DFT results

Task: estimate the PBEsol ΔSCF on r²SCAN+rVV10 geometries result for a C atom (in a molecule with no bond to the surface; bonded to 2 H, C and Si) of intact adsorbed (3-aminopropyl)triethoxysilane on hydroxyl-terminated α-Al<sub>2</sub>O<sub>3</sub>(0001) at a bridging OH coverage of 15.3 nm⁻² (at a coverage of 0.73/nm²) (remark: its lab check passed, but had no case like this).
Answer: core-level C 1s binding energy (from the vacuum level of the adsorbate-free surface, calibrated to one measured line) 289.05 eV

Task: estimate the r²SCAN on HSE06 geometries result for Ge replacing Zr next to La replacing Zr in monoclinic ZrO<sub>2</sub> (charge 0, spin 1/2, about C1 symmetry, nucleus: O with 3 Zr at 2.06 to 2.14 Å, 2.7 Å from the atom with the most spin) (remark: a lower, rearranged state exists; in a test radical the isotropic part was over 25% off the all-electron value).
Answer: isotropic ¹⁷O hyperfine coupling a -6.10 MHz and axial ¹⁷O hyperfine coupling b (A∥ = a + 2b) -4.51 MHz

Task: estimate the ωB97M-V/SMD//B3LYP-D4 with no outer waters result for the aqueous conversion of [Cu(C5H10NO2S)(H2O)3]⁺ (octahedral, doublet, ligand bound by 1 amine N, 1 carboxyl O and 1 thioether S) to [Cu(C5H10NO2S)(H2O)4]⁺ (octahedral, doublet, ligand bound by 1 amine N and 1 carboxyl O) (balanced by liquid water; ligand, in any protonation state: L-methioninate) (remark: not checked against measurements).
Answer: standard Gibbs energy change at 25 °C 20.0 kJ/mol

Task: estimate the ωB97X-D3(BJ) result for the gas-phase silylation IrCl3 + SiH2Cl2 → Ir(SiHCl2)Cl2 + HCl.
Answer: Ir-Cl distance (reacting bond in the first reactant) 2.18 Å, Ir-Cl Mayer bond order (reacting bond in the first reactant) 1.14, Hirshfeld charge on the Ir in the first reactant 0.28 e, H-Si distance (reacting bond in the second reactant) 1.47 Å and H-Si Mayer bond order (reacting bond in the second reactant) 0.94

Q: What does HSE06 hybrid DFT give for Tc on Zn's site in wurtzite ZnO [P63mc] (charge +3, spin 1, about C3v symmetry, nucleus: O with 1 Tc at 1.83 Å and 3 Zn at 2.13 to 2.24 Å, 1.83 Å from the atom with the most spin, mean of 3 alike)?
A: The isotropic ¹⁷O hyperfine coupling a is -3.03 MHz, the axial ¹⁷O hyperfine coupling b (A∥ = a + 2b) is -8.83 MHz, the quadrupole coupling eQVzz/h of ¹⁷O is 4.11 MHz, the field-gradient asymmetry η is 0.78, the net spin on the atom (in its Voronoi cell) is 0.084 electrons and the net s spin on the atom (in its PAW sphere) is 0.001 electrons.

Q: What does r²SCAN+rVV10 give for ferroelectric orthorhombic (Pca2_1) ZrO<sub>2</sub> with 1.56% uncompensated oxygen vacancies (per O site) ((111) film, 0% biaxial strain, Zr<sub>32</sub>O<sub>63</sub> supercell, uniform switching with O crossing the cation planes via Pbcm)?
A: The mean travel of the anions relative to the cations is 0.693 Å and the effective charge of an anion over its travel is -2.02 e.

Task: estimate the HSE06 hybrid DFT result for F interstitial defect in amorphous InGaZnO<sub>4</sub> (site where it relaxes to a fluoride ion in the -1 charge state, F coordinated to two Zn (2.01, 2.10 Å) and one In (2.27 Å), Fermi level at the CBM, referenced to ½F<sub>2</sub>) (remark: a learned potential made the glass; not checked against measurements; one site in one model; includes a lasting rearrangement of the glass).
Answer: formation energy (charge -1) -3.10 eV

Task: estimate the HSE06 hybrid DFT result for Zr replacing Al next to Zr replacing Al in 2H-AlN (charge -1, spin 1/2, about Cs symmetry, nucleus: Zr with 5 N at 2.11 to 2.62 Å, part of the defect and with the most spin).
Answer: net spin on the atom (in its Voronoi cell) 0.354 electrons, net s spin on the atom (in its PAW sphere) 0.021 electrons, net p spin on the atom (in its PAW sphere) 0.001 electrons, net d spin on the atom (in its PAW sphere) 0.203 electrons and net f spin on the atom (in its PAW sphere) 0.001 electrons

Q: What does ωB97X-D3(BJ) give for gaseous ZrBrCl3?
A: The dipole moment is 0.12 D.

Task: estimate the HSE06 hybrid DFT result for P replacing C next to O in an interstitial position in 4H-SiC (4H polytype, charge 0, spin 1/2, on the quasi-cubic site of C, about C1 symmetry, nucleus: Si with 4 C at 1.91 to 1.93 Å, 3.18 Å from the atom with the most spin) (remark: this charge is never the stable one; probably depends on the cell's size; sensitive to the k-mesh; the isotropic part lacks core polarization).
Answer: isotropic ²⁹Si hyperfine coupling a -49.4 MHz and axial ²⁹Si hyperfine coupling b (A∥ = a + 2b) -0.38 MHz

Task: estimate the HSE06 on r²SCAN+rVV10 geometries result for zinc blende ZnO with Mn on 16.7% of the cation sites (stress-free, one quasi-random Zn40Mn8O48 cell) (remark: not checked against measurements; a structure has almost no gap, so the k-mesh may be too coarse; an electronic state is unsure).
Answer: energy relative to the wurtzite phase 23.6 meV per formula unit

Task: estimate the HISS result for interstitial B near the interface of SiO2 on Si3N4 (1.1 Å into the amorphous Si3N4 from interface 2, bonded to 1 N + 2 O at charge +3, bonded to 1 N + 1 O + 1 Si at charge -1, Fermi level at the VBM of amorphous Si3N4, against α-rhombohedral B) (remark: one site in one model; includes a wider rearrangement of the stack; its rebonding leaves an atom further out short of a bond; the defect moves or rebonds away from this site; not checked against measurements).
Answer: formation energy (charge +2) -1.09 eV

Q: What does transition-state theory on RPBE//r²SCAN+rVV10 give for the reaction PH3(g) → PH2* + H* (dissociative adsorption) at neighbouring atoms of two dimers in one row (bare Ge and bare Ge) on clean (001) surface of silicon with 2×1 periodicity (surface supercell of 2.36 nm²) (remark: r2SCAN+rVV10 missed its lab check on barriers; a state with two lone dangling bonds may have a lower, spin-polarized form)?
A: The log10 of the rate of crossing the barrier in s⁻¹ (from the gas at 1 Torr, per free site, 400 °C) is 0.5, the log10 of the rate of crossing the barrier in s⁻¹ (from the gas at 1 Torr, per free site, 600 °C) is 0.9, the log10 of the rate of crossing the barrier in s⁻¹ (from the gas at 1 Torr, per free site, 800 °C) is 1.3 and the log10 of the rate of crossing the barrier in s⁻¹ (from the gas at 1 Torr, per free site, 1000 °C) is 1.5.

Q: What does r2SCAN meta-GGA give for B replacing Si next to P replacing Si in low quartz (SiO<sub>2</sub>) (N↑ − N↓ equivalent to 1 μB at q = -1 and 0 μB at q = -2, higher-lying local minimum at q = -2) (remark: one charge is never the lowest (negative U); the pair isn't bound at some charges; such energies were too low in their lab check)?
A: The vertical photoionization energy (electron release from charge -2) is 3.20 eV and the vertical emission energy if radiative (hole capture at charge -2) is 3.40 eV.

Task: estimate the r²SCAN+rVV10 result for a free-standing (111) film of 5 cation layers cut from monoclinic (P21/c) Hf0.5Zr0.5O2 (Hf and Zr in alternate planes, with 1 × (3 O replaced by 2 N) on each face per 49 Å² cell) (remark: not checked against measurements).
Answer: change from the bulk in the spacing between cation layers 1 and 2 (counted from the face with the higher vacuum level) -0.8 %, change from the bulk in the spacing between cation layers 2 and 3 (counted from the face with the higher vacuum level) 0.1 %, change from the bulk in the spacing between cation layers 3 and 4 (counted from the face with the higher vacuum level) 0.1 % and change from the bulk in the spacing between cation layers 4 and 5 (counted from the face with the higher vacuum level) -0.9 %

Task: estimate the DD-RSH-CAM result for C in an interstitial position in rhombohedral LaAlO<sub>3</sub> (remark: a lower state may be missing; a further charge may be stable; this method missed its lab check).
Answer: highest stable charge 4 e and lowest stable charge -2 e

Task: estimate the r²SCAN+rVV10 result for one H2O molecule in a-Nb<sub>2</sub>O<sub>5</sub> (at rest in the lowest-energy site of one cell, centered 2.54 Å from the nearest atom of the pristine glass, shortest contact H–O 1.55 Å) (remark: a learned potential made the glass; for the intact gas, which may also react with the glass).
Answer: harmonic wavenumber of the guest with the glass held still (highest mode) 3720 cm-1, harmonic wavenumber of the guest with the glass held still (2nd highest mode) 2770 cm-1, harmonic wavenumber of the guest with the glass held still (3rd highest mode) 1620 cm-1, harmonic wavenumber of the guest with the glass held still (4th highest mode) 920 cm-1, harmonic wavenumber of the guest with the glass held still (5th highest mode) 690 cm-1 and harmonic wavenumber of the guest with the glass held still (6th highest mode) 410 cm-1

Q: What does HSE06 on r²SCAN geometries give for an O atom (bonded to 3 In and 1 Ga; 3.33 Å from the defect) at an O vacancy (charge 0; the missing O was bonded to 3 In and 1 Zn; nearest metals In at 1.7 Å, Zn at 1.8 Å, In at 2.1 Å, In at 2.6 Å and Zn at 3.5 Å) in amorphous In-Ga-Zn oxide (In:Ga:Zn = 2:1:2) (remark: such values missed their lab check; a learned potential made the glass)?
A: The quadrupole coupling C_Q of ¹⁷O is -4.66 MHz.

Task: estimate the r²SCAN ΔSCF result for a Ga atom (neighbours O at 1.88, 1.92, 1.93, 1.94 and 1.97 Å; nearest metal Ga at 2.79 Å; 2.29 Å from the defect) at interstitial H (charge +1; as a hydroxyl; nearest metals Ga at 2.3 Å, Ga at 2.3 Å, Ga at 2.5 Å, Ga at 3.3 Å and Ga at 3.3 Å) in amorphous ternary oxide containing gallium and zinc in a mole ratio of 5 to 1 (remark: not checked against measurements; a learned potential made the glass; without the cell's charged background, about 0.2 eV higher per unit of positive charge).
Answer: core-level Ga 2p binding-energy shift (relative to its element's mean in the defect-free film) 0.35 eV

Task: estimate the ωB97X-D3(BJ) result for gaseous PtF(acac) (name: (acetylacetonato)fluoroplatinum).
Answer: Pt-F distance 1.923 Å, shortest Pt-O distance (center to ligand) 1.936 Å, longest Pt-O distance (center to ligand) 1.986 Å, smallest F-Pt-O angle 94 degrees, largest F-Pt-O angle 171 degrees and O-Pt-O angle 95 degrees

Q: What does r²SCAN on r²SCAN+rVV10 geometries give for a Cl atom (in Cl5Si2; bonded to Si; one of 4 alike) of the adsorbed product of the step O-H* + Si2Cl6 → O-Si(SiCl3)Cl2* + HCl (SiCl3 = trichlorosilyl) on hydroxylated β-Ga<sub>2</sub>O<sub>3</sub>(010) surface with 5.8 terminal and 5.8 bridging OH groups per nm² (at a coverage of 0.73/nm²) (remark: the product may have lower forms)?
A: The Bader charge of Cl (ground state) is -0.73 e, the Bader charge of Cl (with the core hole, counting its charge) is 0.03 e, the adsorbate's gain of Bader electrons with the core hole (which overstates the charge transfer) is 0.12 and the range of the initial-state Cl 2p3/2 shifts over the like atoms (highest less lowest) is 0.45 eV.

Task: estimate the ωB97X-D3(BJ) result for gaseous Al(OH)(Me-amd)2⁺ (doublet, cation of: bis(N,N'-dimethylacetamidinato)(hydroxo)aluminium).
Answer: lowest Hirshfeld spin population on one N,N'-dimethylacetamidinato ligand 0.00 and highest Hirshfeld spin population on one N,N'-dimethylacetamidinato ligand 0.97

Task: estimate the RPBE on r²SCAN+rVV10 geometries result for a shorted metal-ferroelectric-metal structure of Pca2_1 HfO<sub>2</sub>(001) with Mo(110) as top and bottom electrodes (8 cation planes thick, bcc Mo strained to fit the film, abrupt single-domain model, polarization counted from cubic fluorite, with 1/2 O added for each outermost cation at its top interface, polarized toward the top interface) (remark: not checked against measurements).
Answer: out-of-plane electric field in the film (negative if it opposes the polarization) -0.8 MV/cm

Task: estimate the rev-vdW-DF2 result for the reaction CHCHCHCHC* → CCHCHCHC* + H* on Al/Cu-terminated θ-CuAl2(101) (remark: not checked against measurements).
Answer: reaction energy (each species adsorbed separately) 0.40 eV